DFT results

compound  symmetry  method  remark  total magnetic moment per atom [μB per atom]
clinopyroxene ZnSiO3  C2/c, no. 15  r²SCAN+rVV10  -  0.00
FeZr2Si2  C2/m, no. 12  r²SCAN  -  0.00
InReFe2  Cmcm, no. 63  r²SCAN  the magnetic order is undecided  1.37
NbAlCl8  Immm, no. 71  r²SCAN+rVV10  -  0.00
Cr3Ni2O12  P21/c, no. 14  r²SCAN  -  0.00
ReWO6  C2, no. 5  r²SCAN  -  0.00
Sc3Gd5O12  R-3, no. 148  r²SCAN  the magnetic order is undecided  0.00
ScSb5O14  P21, no. 4  r²SCAN  -  0.00
RhAuZn  P4/nmm  r²SCAN  the magnetic order is undecided  0.18
Ga5GeBiAs3  Cm  r²SCAN  -  0.00
Sn3MgAg2Se4S4  C2/m, no. 12  r²SCAN  -  0.00
Al2Fe2N  P-4m2, no. 115  r²SCAN  -  0.95